Simulation summary

1. Bi2Ir2O7 (Fd-3m): DFT-r2SCAN electric field gradient V$_{zz}$ at Bi -7.29 ×10²¹ V/m², absolute value of eQV_zz/h at the bismuth nucleus 74.4 MHz, highest nuclear quadrupole resonance frequency of bismuth 12.4 MHz, electric field gradient V$_{zz}$ at Ir -13.5 ×10²¹ V/m², Ir quadrupolar asymmetry parameter η$_{Q}$ 0.00
2. Ti$_{2}$IrPdCu$_{2}$In$_{2}$ (P-4m2, No. 115): DFT-r2SCAN electric field gradient V$_{zz}$ at Ir -0.33 ×10²¹ V/m², Ir quadrupolar asymmetry parameter η$_{Q}$ 0.00